Calculations on Pb5ZnS4Se2 (Amm2) with DFT-LDA yield a volume of 25 Å³/atom.